Simulation summary

bare MgO(100) surface, surface Mg atom (bonded to 5 O, and to Cl of the adsorbate; 0.1 Å above the adsorbate-free surface's top heavy atom; one of 4 alike) beside intact adsorbed TaCl5, coverage 0.71 × 10¹⁴ cm⁻²; r2SCAN ΔSCF on r2SCAN+rVV10 geometries (remark: its lab check passed, but had no case like this; a bond of the surface opens); core-level Mg 2p3/2 binding-energy shift (relative to the substrate's own line): 0.84 eV; initial-state part of the Mg 2p3/2 shift (relative to the substrate's own line): 0.75 eV; final-state (screening) part of the Mg 2p3/2 shift (relative to the substrate's own line): 0.09 eV
OH-terminated α-cristobalite SiO2(101) bearing 4.9 single Si–OH groups per square nanometer, Mg atom (in C5H5MgO3; bonded to C, and to 4 O of the surface) of the adsorbed product of the step O-Mg(C5H5)* + O3 → O-Mg(C5H5O3)* (earlier: MgCp2 binds at O-H and loses Cp as CpH), coverage 0.61 × 10¹⁴ cm⁻²; r2SCAN ΔSCF on r2SCAN+rVV10 geometries (remark: not checked against measurements; the product may have lower forms); core-level Mg 2p3/2 binding-energy shift (relative to Mg bonded to 10 C in gaseous MgCp2): -0.75 eV; initial-state part of the Mg 2p3/2 shift (relative to Mg bonded to 10 C in gaseous MgCp2): -0.26 eV; final-state (screening) part of the Mg 2p3/2 shift (relative to Mg bonded to 10 C in gaseous MgCp2): -0.49 eV